MACE-MPA-0 (machine-learned potential) run on Lu3CuO6 [P-1], -3% uniaxial strain along [010] finished: ΔE vs. the undeformed cell = 9.467 meV atom⁻¹, uniaxial normal stress (compression negative) = -8.125 GPa
DFT (LDA) run on Cd2Hg2S3Se [Pm], -2.25% (010) biaxial strain, out-of-plane dimension fixed finished: ΔE vs. the undeformed cell = 8.794 meV atom⁻¹, half-trace of the in-plane stress tensor (compression negative) = -2.262 GPa
r2SCAN+D3(BJ) run on gamma-GaSe [R3m], +2.4% uniaxial strain along [1-100], other dimensions held finished: ΔE vs. the undeformed cell = 4.335 meV atom⁻¹, uniaxial normal stress (compression negative) = 2.423 GPa
DFT-r2SCAN run on sodium octafluorotantalate [C2/c], (100) plane strained biaxially by +2% finished: ΔE vs. the undeformed cell = 1.747 meV atom⁻¹, half-trace of the in-plane stress tensor (compression negative) = 1.474 GPa
PET-OMat-S (machine-learned potential) run on Ta2NbN3 [P-6], (0001) plane strained biaxially by +1.5% finished: ΔE vs. the undeformed cell = 9.987 meV atom⁻¹, half-trace of the in-plane stress tensor (compression negative) = 8.985 GPa
DFT-PBEsol run on Y3Sc3Al2N8 [R3m], uniaxially strained by +0.75% along [1-100] finished: ΔE vs. the undeformed cell = 0.573 meV atom⁻¹, uniaxial normal stress (compression negative) = 2.092 GPa
PET-OMAD-S (machine-learned potential) run on silica [P21/c], (100) plane strained biaxially by -1.5% (remark: doubtful) finished: ΔE vs. the undeformed cell = 0.717 meV atom⁻¹, half-trace of the in-plane stress tensor (compression negative) = -0.546 GPa
r2SCAN+D3(BJ) run on LiO2Br [P42/ncm], (001) plane strained biaxially by +1.2% finished: ΔE vs. the undeformed cell = 0.537 meV atom⁻¹, half-trace of the in-plane stress tensor (compression negative) = 0.599 GPa
PET-OMAD-S (machine-learned potential) run on CaMgMo2N6 [P1], +2% biaxial strain in the (010) plane finished: ΔE vs. the undeformed cell = 4.471 meV atom⁻¹, half-trace of the in-plane stress tensor (compression negative) = 2.422 GPa
DFT-PBEsol run on CaCu3O4 [Cmmm], -1% uniaxial strain along [010] (remark: doubtful) finished: ΔE vs. the undeformed cell = 1.028 meV atom⁻¹, uniaxial normal stress (compression negative) = -2.721 GPa
PET-OMat-S (machine-learned potential) run on HfSi5N8 [I-4], (001) plane strained biaxially by +3% finished: ΔE vs. the undeformed cell = 16.85 meV atom⁻¹, half-trace of the in-plane stress tensor (compression negative) = 8.379 GPa
GFN1-xTB (tight binding) run on Ag7Al [Fmmm], +3% shear deformation between [010] and [100] finished: ΔE vs. the undeformed cell = 1.774 meV atom⁻¹, tangential stress = 0.975 GPa
MACE-MPA-0 (machine-learned potential) run on Mn2Fe3Ni2 [I4mm], (110) plane strained biaxially by -3% finished: ΔE vs. the undeformed cell = 14.59 meV atom⁻¹, half-trace of the in-plane stress tensor (compression negative) = -7.370 GPa
PET-OMAD-S (machine-learned potential) run on KMgBiI6 [P312], (0001) plane strained biaxially by +1% finished: ΔE vs. the undeformed cell = 0.626 meV atom⁻¹, half-trace of the in-plane stress tensor (compression negative) = 0.248 GPa
DFT-r2SCAN run on Hg4STe3 [P-43m], (001) plane strained biaxially by -0.75% finished: ΔE vs. the undeformed cell = 0.401 meV atom⁻¹, half-trace of the in-plane stress tensor (compression negative) = -0.267 GPa
MEAM (force field) run on Co4Cu3 [I4/mmm], -2% uniaxial strain along [100] finished: ΔE vs. the undeformed cell = 3.059 meV atom⁻¹, uniaxial normal stress (compression negative) = -4.365 GPa
PET-MAD-S 1.6 (machine-learned potential) run on NaAuC2 [P4/mmm], -1% biaxial strain in the (001) plane finished: ΔE vs. the undeformed cell = 0.766 meV atom⁻¹, half-trace of the in-plane stress tensor (compression negative) = -0.689 GPa
DFT-PBEsol run on Pb3Mg2Se5 [R-3m], (11-20) plane strained biaxially by -1% finished: ΔE vs. the undeformed cell = 1.652 meV atom⁻¹, half-trace of the in-plane stress tensor (compression negative) = -1.031 GPa
PET-OMat-S (machine-learned potential) run on AgAl2S4 [P-42m], +1.5% biaxial strain in the (001) plane, other dimensions held finished: ΔE vs. the undeformed cell = 3.028 meV atom⁻¹, half-trace of the in-plane stress tensor (compression negative) = 1.414 GPa
DFT-HSE06 run on Mo3W3Si2 [R32], (0001) plane strained biaxially by -1% finished: ΔE vs. the undeformed cell = 4.589 meV atom⁻¹, half-trace of the in-plane stress tensor (compression negative) = -5.141 GPa
SevenNet-l3i5 (machine-learned potential) run on manganese aluminum [Pm-3m], (110) plane strained biaxially by +0.5% finished: ΔE vs. the undeformed cell = 0.427 meV atom⁻¹, half-trace of the in-plane stress tensor (compression negative) = 1.046 GPa
r2SCAN+rVV10 run on SnGeSeTe [Pm], (001) plane strained biaxially by -3% finished: ΔE vs. the undeformed cell = 13.10 meV atom⁻¹, half-trace of the in-plane stress tensor (compression negative) = -2.336 GPa
PET-OMat-S (machine-learned potential) run on MoCu2B4 [Immm], uniaxially strained by +2.25% along [010] finished: ΔE vs. the undeformed cell = 3.352 meV atom⁻¹, uniaxial normal stress (compression negative) = 5.353 GPa
GAM run on CsAs4N3O6 [P6/mmm], +5.4% shear deformation between [1-100] and [11-20] finished: ΔE vs. the undeformed cell = 6.136 meV atom⁻¹, tangential stress = 1.924 GPa
MACE-MPA-0 (machine-learned potential) run on beta-beryllium oxide, uniaxially strained by -3% along [100] finished: ΔE vs. the undeformed cell = 5.986 meV atom⁻¹, uniaxial normal stress (compression negative) = -8.945 GPa
SevenNet-l3i5 (machine-learned potential) run on Hf8Ni4As3P [Cm], (001) plane strained biaxially by +1.5% finished: ΔE vs. the undeformed cell = 3.592 meV atom⁻¹, half-trace of the in-plane stress tensor (compression negative) = 2.238 GPa
PET-OMat-S (machine-learned potential) run on FeCoPd6 [P4/mmm], -0.75% biaxial strain in the (001) plane finished: ΔE vs. the undeformed cell = 0.865 meV atom⁻¹, half-trace of the in-plane stress tensor (compression negative) = -1.285 GPa
rVV10 run on C5H8F4N2O [C2/c], (001) plane strained biaxially by -0.75% finished: ΔE vs. the undeformed cell = 0.074 meV atom⁻¹, half-trace of the in-plane stress tensor (compression negative) = -0.168 GPa
PET-OMat-S (machine-learned potential) run on MnAu6Ag2 [C2/m], +2.4% (100) biaxial strain, out-of-plane dimension fixed finished: ΔE vs. the undeformed cell = 14.70 meV atom⁻¹, half-trace of the in-plane stress tensor (compression negative) = 5.237 GPa
SevenNet-l3i5 (machine-learned potential) run on Fe2Pd2Ni5 [C2/m], (010) plane strained biaxially by -1.5% finished: ΔE vs. the undeformed cell = 3.203 meV atom⁻¹, half-trace of the in-plane stress tensor (compression negative) = -2.873 GPa
r2SCAN+D3(BJ) run on C6FI2N3O6 [C2], uniaxially strained by +1% along [001] finished: ΔE vs. the undeformed cell = 0.047 meV atom⁻¹, uniaxial normal stress (compression negative) = 0.085 GPa
PET-OMAD-S+D3(BJ) (machine-learned potential) run on Ag2TeCl6 [R-3], (11-20) plane strained biaxially by +1% finished: ΔE vs. the undeformed cell = 0.459 meV atom⁻¹, half-trace of the in-plane stress tensor (compression negative) = 0.311 GPa